RPBE run on (010)-oriented ScNb2VB4 surface in Amm2, d_slab = 8.3 Å finished: calculated band gap = 0.00 eV
GGA-PBE run on Na2NbSbO6 in R3 (remark: doubtful) finished: hole mass (harmonic mean over directions) = 4.243 m_e